Computed values

Calculations on the reaction Si4H10(g) → Si2H5* + Si2H5* (dissociative adsorption) at two bonded surface atoms (bare Si and bare Si) on H/Si(110) surface, H-covered everywhere but the reaction site (1.25 nm² slab cell) with rev-vdW-DF2//r2SCAN+rVV10 (remark: not checked against measurements) yield a ΔE_ads before reaction (negative if bound) of -0.72 eV and an energy of the product relative to the separated reactants of -2.41 eV.